{"compound": "MgCu5", "space_group": "C2/m", "system": "(100) surface, 3.9 Å film", "method": "r2SCAN", "work function [eV]": 4.40}
{"compound": "Sc2MoO6", "space_group": "P42/mnm", "system": "(001) surface, 9.3 Å film", "method": "SCAN+rVV10", "computed band gap [eV]": 2.19}
{"compound": "CdZn4Se2Te3", "space_group": "Cm", "system": "P substituting for Te (next to 3 Cd and 1 Zn), 1 in 9", "method": "SOGGA", "remark": "doubtful", "net spin moment of the cell [μB]": 0.500, "largest spin moment on one atom [μB]": 0.067}
{"compound": "Al5P3Sb2", "space_group": "Imm2, orthorhombic", "system": "(100) surface, 4.1-Å-thick slab", "method": "HSE06", "computed band gap [eV]": 2.63}
{"compound": "Co3In7", "space_group": "Im-3m, cubic", "system": "neutral cobalt antisite on the indium site (Co(In)) (7-fold site), supercell of 40 atoms", "method": "r2SCAN", "mean outward shift of the defect site's first shell of neighbours [Å]": -0.146, "largest shift of a host atom [Å]": 0.182}
{"compound": "Ti2PtCuAl2", "space_group": "P-6m2", "method": "MS-PBEl", "density of states within about 0.4 eV of the Fermi level [states/eV per atom]": 0.792}
{"compound": "Cu2O3", "space_group": "Fdd2", "system": "(110) surface, 3.7 Å film", "method": "r2SCAN", "mean distance to the nearest neighbour [Å]": 1.755, "distance between the film's outermost nuclei [Å]": 3.308, "shortest distance between two atoms [Å]": 1.743}
{"compound": "WMo4S4Se6", "system": "bromine substituting for selenium (Br(Se)) (site 1 of 6) in a sheet, 1/12 substitution", "method": "HSE06", "remark": "doubtful", "net spin moment of the cell [μB]": 1, "largest spin moment on one atom [μB]": 0.362}